Crystal, System, Functional, Remark, Result
clean (110) surface of tungsten, "reaction [C5H14NSi]* + Si2Cl6 → Cl* + [C5H14NSi]Si(SiCl3)Cl2* at a full inhibitor layer of (dimethylamino)trimethylsilane (bound by SiMe3(NMe2) → SiC5H14N* + ½ H2; 2.0 per nm²), surface cell area 1.48 nm², p = 10 Pa", transition-state theory on r2SCAN+rVV10, "not checked against measurements; an unconfirmed saddle; the product can fall back, so it assumes a further step that takes 1 s; with estimated vibrations", "log10 of net reaction events per site per second at 250 °C, disregarding competing reactions -13.2; log10 of net reaction events per site per second at 400 °C, disregarding competing reactions -13.5; log10 of net reaction events per site per second at 550 °C, disregarding competing reactions -13.6"
amorphous SiO2 with 4.1 OH per nm², "reaction [C8H17O3P]H* + MoCl5 → [C8H17O3P]MoCl4* + HCl at a full inhibitor layer of octylphosphonic acid (bound by OctPO3H2 + OH* → PC8H18O3* + H2O; 4.1 per nm²), less one molecule per cell,, 1.45 nm² cell, gas at 10 Pa", transition-state theory on HSE06-D3(BJ)//r2SCAN+rVV10, "not checked against measurements; a chelated product may be lower; from a constrained structure, not a true saddle; one patch of a glass that a learned potential made; the products lie above the transition state; the reference layer relaxed to a lower form; the slab has a lower form; with estimated vibrations", "log10 of net reaction events per site per second at 250 °C, disregarding competing reactions -5.8; log10 of net reaction events per site per second at 400 °C, disregarding competing reactions -4.7; log10 of net reaction events per site per second at 550 °C, disregarding competing reactions -4.0"
clean (111) surface of copper, "reaction HfCl4 → HfCl3* + Cl* at a full inhibitor layer of isopropanol (bound by iPrOH → C3H7O* + ½ H2; 3.4 per nm²), less one molecule per cell,, surface cell area 1.48 nm², p = 10 Pa", transition-state theory on rev-vdW-DF2//r2SCAN+rVV10, "not checked against measurements; a lower path may exist; the product can fall back, so it assumes a further step that takes 1 s; with estimated vibrations", "log10 of net reaction events per site per second at 150 °C, disregarding competing reactions -6.9; log10 of net reaction events per site per second at 250 °C, disregarding competing reactions -7.9; log10 of net reaction events per site per second at 350 °C, disregarding competing reactions -8.6"
amorphous HfO2 with 6.7 OH per nm², "reaction [C7H5O2]* + HfCl4 → Cl* + [C7H5O2]HfCl3* at a full inhibitor layer of benzoic acid (bound by PhCOOH + OH* → C7H5O2* + H2O; 5.0 per nm²), less one molecule per cell,, 1.19 nm² cell, gas at 10 Pa", transition-state theory on optB88-vdW//r2SCAN+rVV10, "not checked against measurements; an unconfirmed saddle; in the adsorbed product the ligand only bridges to the surface; one patch of a glass that a learned potential made; other bonds change too; the product can fall back, so it assumes a further step that takes 1 s; with estimated vibrations", "log10 of net reaction events per site per second at 150 °C, disregarding competing reactions -9.9; log10 of net reaction events per site per second at 250 °C, disregarding competing reactions -10.6; log10 of net reaction events per site per second at 350 °C, disregarding competing reactions -11.0"
TiN(100) (clean surface), "reaction Mo(CO)6 → Mo(CO)5* + CO* at a full inhibitor layer of butanethiol (bound by BuSH → C4H9S* + ½ H2; 5.6 per nm²), surface cell area 1.78 nm², p = 10 Pa", transition-state theory on optB88-vdW//r2SCAN+rVV10, "not checked against measurements; from a constrained structure, not a true saddle; its electronic state is in doubt; the final products' energy is unknown; the reference layer relaxed to a lower form; with estimated vibrations", "log10 of net reaction events per site per second at 150 °C, disregarding competing reactions -58.4; log10 of net reaction events per site per second at 250 °C, disregarding competing reactions -47.7; log10 of net reaction events per site per second at 350 °C, disregarding competing reactions -40.3"
clean (0001) surface of ruthenium, "reaction [C4H12O3Si]* + Ru(tmm)(CO)3 → [C4H12O3Si]Ru(tmm)(CO)2* + CO (Ru(tmm)(CO)3 = tricarbonyl(trimethylenemethane)ruthenium) at a full inhibitor layer of butyltrihydroxysilane (bound by Si(nBu)(OH)3 → SiC4H11O3* + ½ H2; 5.1 per nm²), surface cell area 1.57 nm², p = 10 Pa", transition-state theory on optB88-vdW//r2SCAN+rVV10, "not checked against measurements; from a constrained structure, not a true saddle; the final products' energy is unknown; with estimated vibrations", "log10 of net reaction events per site per second at 150 °C, disregarding competing reactions -51.7; log10 of net reaction events per site per second at 250 °C, disregarding competing reactions -42.0; log10 of net reaction events per site per second at 350 °C, disregarding competing reactions -35.5"